(0 0 1) CrB-type calcium monosilicide surface, film thickness 15.6 Å by DFT-PBEsol -> calculated energy band gap 0.00 eV
antifluorite dipotassium monoxide, F(O), site fraction 1/8 by DFT-r2SCAN -> a-axis lattice constant 6.457 angstrom, avg. dopant–NN distance (8 neighbors) 2.908 angstrom, ΔV_atom/V_atom 4.028 %
(1 0 0) orthorhombic AlGa2Sb3 surface (Imm2), film thickness 6.6 Å by MACE-MPA-0 (machine-learned potential) -> specific surface energy 0.45 J/m2
tetragonal HfGeSi4N8 (I-4), H(i)⁰, supercell of 28 atoms by DFT-PBE -> calculated largest Eg near the Fermi energy 1.484 eV, calculated E_gap (HOMO-LUMO) 0.000 eV
(11-20) hexagonal VAl surface (P-6m2), film thickness 8.2 Å by DFT-PBEsol -> mean nearest-neighbour distance 2.552 angstrom, vertical distance between the film's topmost and bottommost nuclei 6.898 angstrom, shortest interatomic distance 2.448 angstrom
(11-20) rhombohedral ZnSiSb2 surface (R3m), film thickness 4.3 Å by DFT-PBEsol -> mean nearest-neighbour distance 2.517 angstrom, vertical distance between the film's topmost and bottommost nuclei 3.144 angstrom, shortest interatomic distance 2.490 angstrom
trigonal Al2ScGa3N6 (P31m), Va(N)⁰ (next to 3 Ga and 1 Sc), supercell of 36 atoms by DFT-PBE -> calculated E_gap (HOMO-LUMO) 0.000 eV
rock-salt BaS (Fm-3m), N substituting for S, 12.5% N by DFT-PBE (remark: doubtful) -> largest on-site spin moment 0.854 Bohr magnetons
1T-PtSe2 (P-3m1) by DFT (LDA) (remark: doubtful: it includes the strain energy of another functional's geometry) -> formation energy from the elements -0.36 eV per atom
orthorhombic SiGe (Imm2), Va(Ge)⁰, biaxial ε∥ = -1.2% on (110), 32 atoms/cell by DFT-PBE (remark: doubtful: the moment doesn't fit the electron count, so bands are partly filled on this k-mesh) -> total spin magnetic moment of the cell 0.515 Bohr magnetons, largest on-site spin moment 0.042 Bohr magnetons
Mn2AlB2 MAB phase (Cmmm), Pb substituting for Al, 10% Pb by DFT-PBEsol -> a-axis lattice constant 2.860 angstrom, lattice constant b 11.30 angstrom, c lattice constant 2.808 angstrom, avg. dopant–NN distance (2 neighbors) 2.512 angstrom, ΔV_atom/V_atom 2.761 %
rhombohedral Mo3Ta (R-3m), Ta(Mo)⁰, supercell of 32 atoms by optB88-vdW -> N(E) within ~0.4 eV of EF 0.526 states/eV per atom
NbMo (Cmmm), (100) surface, 6.4 Å film by AM05 -> N(E) within ~0.2 eV of EF 1.875 states/eV per atom
NiAgCu2Al2 (P4mm), Li substituting for Ni, 1 in 4 by WC -> N(E) within ~0.4 eV of EF 0.287 states/eV per atom
(0 0 1) monoclinic Ge4Si surface (C2/m), 11.0-Å-thick slab passivated with hydrogen by HSE06@PBE -> CBM depth below vacuum 3.28 eV
monoclinic Al3PAs2 (Cc), Va(As)⁰ (site 1 of 2), supercell of 36 atoms by DFT-PBEsol (remark: doubtful: the moment doesn't fit the electron count, so bands are partly filled on this k-mesh) -> total spin magnetic moment of the cell 0.549 Bohr magnetons, largest on-site spin moment 0.035 Bohr magnetons
rhombohedral Cd4SeTe3 (R3m) by DFT-r2SCAN -> a-axis lattice constant 4.566 angstrom, c lattice constant 44.69 angstrom
trigonal AlGa5N4As2 (P3m1) by WC -> calculated E_gap (HOMO-LUMO) 0.000 eV
GaAlSb2 (Cm) by DFT-r2SCAN -> formation energy from the elements -0.24 eV per atom
PtNiSi (P3m1) by DFT-PBE -> a-axis lattice constant 3.895 angstrom, c lattice constant 6.280 angstrom, mass per unit volume 11.34 g/cc, mean nearest-neighbour distance 2.341 angstrom, shortest interatomic distance 2.250 angstrom
Ni2Al5 (P63/mmc), neutral Al vacancy (next to 8 Al and 3 Ni), 28-atom cell by DFT (LDA) -> N(E) within ~0.4 eV of EF 0.333 states/eV per atom
(1 0 0) orthorhombic titanium orthosilicate surface (Cmmm), film thickness 15.6 Å by DFT-PBE -> E_vac − E_VBM 7.50 eV
(1 0 0) tetragonal LiBGeO4 surface (I-4), film thickness 6.8 Å by DFT-PBE -> mean nearest-neighbour distance 1.585 angstrom, vertical distance between the film's topmost and bottommost nuclei 5.694 angstrom, shortest interatomic distance 1.441 angstrom
monoclinic NiPt2CoSi4 (Pm) by DFT-r2SCAN -> a-axis lattice constant 5.315 angstrom, lattice constant b 3.422 angstrom, c lattice constant 5.854 angstrom
monoclinic NbTa4C5 (C2/m), Ti(Ta) (site 2 of 2), site fraction 1/12 by DFT-PBEsol -> N(E) within ~0.4 eV of EF 0.320 states/eV per atom
monoclinic SnPbO2 (P21/m) by DFT-PBE -> calculated energy band gap 0.50 eV
trigonal TaWS3Se (P3m1), Va(S)⁰ (site 2 of 6), supercell of 36 atoms by rVV10 -> N(E) within ~0.4 eV of EF 0.414 states/eV per atom
orthorhombic ZnMgGeS4 (Imma) by DFT-r2SCAN (remark: doubtful: the gap is so narrow that the bands may be inverted) -> reciprocal of the direction-averaged inverse hole effective mass 1.144 m_e
Al3P2As (Imm2), (010) surface, 5.9 Å film by MACE-MPA-0 (machine-learned potential) -> specific surface energy 0.84 J/m2
rock-salt TiN (Fm-3m), (110) surface, 6.0 Å film by DFT-PBE -> electron work function 3.30 eV; vs measured: TiN (Fm-3m): work function = 3.9 eV (device electrode)
(1 0 0) monoclinic magnesium metasilicate surface (C2/m), film thickness 20.8 Å by DFT-PBE -> calculated minimum direct energy gap 3.192 eV; vs measured: bulk MgSiO3 (enstatite, Pbca): band gap = 8.8 eV (300 K, normal-incidence specular reflectance)
(1 1 1) fcc copper surface, film thickness 10.3 Å by RPBE -> electron work function 4.45 eV; vs measured: work function = 4.76 eV ((111) face, photoelectric)